First-principles data

crystal & space group & theory & result & experiment \\
\hline
cubic BaTiO3 & Pm-3m & r²SCAN & mean electron mass 0.73 electron masses & BaTiO3 (P4mm): electron mass = 6.5 m_e \\
SrCaZnBiAs & Cmc21 & HSE06 with spin-orbit coupling & share of the conduction edge's spins on one axis in HSE06 100 %; spin splitting at the conduction edge in HSE06 105 meV; band gap with spin-orbit coupling in HSE06 0.19 eV; share of the valence edge's spins on one axis in HSE06 99 %; spin splitting at the valence edge in HSE06 76 meV; Rashba coefficient of the conduction edge in HSE06 2.31 eV Å & - \\